Simulation summary

Compound	System	Functional	Remark	Thermochemical threshold energy at 0 K [eV]
gas-phase dissociative electron attachment e⁻ + AlMe2(OPh) → AlMe2⁻ + OPh	-	ωB97M-V//ωB97X-D3(BJ)	not checked against measurements	3.51
dissociative electron attachment to gas-phase SnH₂(AsH₃) yielding H⁻ and SnH(AsH₃)	-	B2GP-PLYP-D3(BJ)//ωB97X-D3(BJ)	not checked against measurements	2.08
e + SiF₄(pyridine) → SiF₄⁻ + pyridine (dissociative attachment, gas phase)	py: pyridine	B2GP-PLYP-D3(BJ)//ωB97X-D3(BJ)	not checked against measurements	0.78
gas-phase dissociative electron attachment e⁻ + Cu(acac)(N2) → Cu(N2) + acac⁻	acac: acetylacetonato	r²SCAN-D4//ωB97X-D3(BJ)	not checked against measurements; a ligand is only loosely held, with no true bond	1.90
the gas-phase dissociative electron attachment e⁻ + Mg(NH2)(OiPr) → Mg(NH2)⁻ + OiPr	-	B2GP-PLYP-D3(BJ)//ωB97X-D3(BJ)	not checked against measurements	3.23
gas-phase dissociative ionization e⁻ + Hhfac → CF3CCHC(O)CF3 + OH⁺ + 2 e⁻	parent molecule: hexafluoroacetylacetone (enol)	B2GP-PLYP-D3(BJ)//ωB97X-D3(BJ)	this method's mean absolute error is over its lab check's limit	18.12
gas-phase ion-pair formation e⁻ + AlH3(SMe2) → AlH3⁻ + Me2S⁺ + e⁻	-	r²SCAN-D4//ωB97X-D3(BJ)	not checked against measurements	8.80
electron-impact ion-pair formation from gas-phase Cu(NH₂)₂ yielding Cu(NH₂)⁺ and NH₂⁻	-	B2GP-PLYP-D3(BJ)//ωB97X-D3(BJ)	not checked against measurements; the double hybrid and the other functionals disagree	9.21
gas-phase electron-impact dissociative ionization e + Ru(CO)(PH₃) → Ru(CO)⁺ + PH₃ + 2e	-	B2GP-PLYP-D3(BJ)//ωB97X-D3(BJ)	not checked against measurements; a ground state's spin is unsure	9.06
gas-phase electron-impact dissociative ionization e + (CF₃)₂CHOH → CF₃CHOH⁺ + CF₃ + 2e	parent molecule: hexafluoroisopropanol	ωB97M-V//ωB97X-D3(BJ)	-	12.00
Cl⁻ formation from gaseous GeCl₂(CO) by electron-induced ion-pair dissociation, leaving GeCl(CO)⁺	-	B2GP-PLYP-D3(BJ)//ωB97X-D3(BJ)	not checked against measurements	7.47
the gas-phase dissociative ionization e⁻ + ZnEt(NMe2) → ZnEt + NMe2⁺ + 2 e⁻	-	r²SCAN-D4//ωB97X-D3(BJ)	not checked against measurements; a ground state's spin is unsure; the ion is taken intact, though it has a lower isomer	11.29
Br⁻ formation from gaseous InBr₃ by electron-induced ion-pair dissociation, leaving InBr₂⁺	-	PBE0-D3(BJ)//ωB97X-D3(BJ)	not checked against measurements	7.68
the gas-phase dissociative electron attachment e⁻ + BMe2(NHtBu) → BMe(NHtBu)⁻ + CH3	-	PBE0-D3(BJ)//ωB97X-D3(BJ)	not checked against measurements	4.23
Cl⁻ formation from gaseous LuCl₃ by electron-induced ion-pair dissociation, leaving LuCl₂⁺	-	r²SCAN-D4//ωB97X-D3(BJ)	not checked against measurements	8.62
gas-phase ion-pair formation e⁻ + AlCl(NHtBu) → Al(NHtBu)⁺ + Cl⁻ + e⁻	-	ωB97M-V//ωB97X-D3(BJ)	not checked against measurements	7.48
electron-impact ion-pair formation of Sr⁺ and H⁻ from gas-phase SrH	-	CCSD(T)//ωB97X-D3(BJ)	not checked against measurements	6.59
the gas-phase dissociative ionization e⁻ + SnCl4(OH2) → SnCl4 + H2O⁺ + 2 e⁻	-	ωB97M-V//ωB97X-D3(BJ)	not checked against measurements	12.76
electron-impact ion-pair formation from gas-phase Zr(SH)₃ yielding Zr(SH)₂⁺ and SH⁻	-	PBE0-D3(BJ)//ωB97X-D3(BJ)	not checked against measurements	8.55
gas-phase dissociative electron attachment e⁻ + n-C3F7 → C3F6⁻ + F	parent molecule: heptafluoropropyl radical	r²SCAN-D4//ωB97X-D3(BJ)	not checked against measurements	2.30
the gas-phase dissociative ionization e⁻ + Ge(NHMe)4 → Ge(NHMe)3⁺ + NHMe + 2 e⁻	-	B2GP-PLYP-D3(BJ)//ωB97X-D3(BJ)	not checked against measurements	9.04
the gas-phase dissociative ionization e⁻ + Zr(SiH3)4 → Zr(SiH3)3 + SiH3⁺ + 2 e⁻	-	B2GP-PLYP-D3(BJ)//ωB97X-D3(BJ)	not checked against measurements	10.40
gas-phase ion-pair formation e⁻ + FeCpCl(CO) → FeCl(CO)⁺ + Cp⁻ + e⁻	-	PBE0-D3(BJ)//ωB97X-D3(BJ)	not checked against measurements; a ground state's spin is unsure	8.85
gas-phase dissociative ionization e⁻ + NHiPr → (CH3)2CNH⁺ + H + 2 e⁻	parent molecule: isopropylaminyl radical	B2GP-PLYP-D3(BJ)//ωB97X-D3(BJ)	not checked against measurements	9.96
the gas-phase dissociative ionization e⁻ + TeH(iPr) → TeH + iPr⁺ + 2 e⁻	-	CCSD(T)//ωB97X-D3(BJ)	not checked against measurements	9.48
dissociative electron ionisation of an isolated MoSCl molecule into MoS⁺, atomic chlorine and 2 outgoing electrons	-	B2GP-PLYP-D3(BJ)//ωB97X-D3(BJ)	not checked against measurements; spin-contaminated	11.89
gas-phase ion-pair formation e⁻ + NiCl2(py) → NiCl2⁻ + pyridine⁺ + e⁻	py: pyridine	r²SCAN-D4//ωB97X-D3(BJ)	not checked against measurements	7.55
dissociative electron ionisation of an isolated SbClBr₂ molecule into SbBr₂⁺, atomic chlorine and 2 outgoing electrons	-	B2GP-PLYP-D3(BJ)//ωB97X-D3(BJ)	not checked against measurements	11.30
the gas-phase dissociative electron attachment e⁻ + BCl2(NCO) → BCl(NCO) + Cl⁻	-	ωB97M-V//ωB97X-D3(BJ)	not checked against measurements	1.58
the gas-phase dissociative electron attachment e⁻ + Mo(NtBu)H → MoH⁻ + NtBu	-	ωB97M-V//ωB97X-D3(BJ)	not checked against measurements; a ground state's spin is unsure	3.45
gas-phase dissociative ionization e⁻ + SiH3(OtBu) → SiH2(OtBu)⁺ + H + 2 e⁻	-	ωB97M-V//ωB97X-D3(BJ)	not checked against measurements	10.48
ionizing collision of an electron with a free TiHF molecule producing TiF + H⁺ + 2e	-	PBE0-D3(BJ)//ωB97X-D3(BJ)	not checked against measurements	16.30